Calculated properties

We ran DFT-r2SCAN on Sr2ZrPbO6 in P4/mmm and found that its calculated Eg (direct) is 1.431 eV.